ScAg2 (I4/mmm), on the lattice of ScCu2 by optB86b-vdW → calculated band gap 0.00 eV